{"compound": "Cs5Ge2TeS6", "space_group": "C2/m", "method": "r²SCAN", "shear modulus G [GPa]": 5, "modulus of elasticity [GPa]": 14}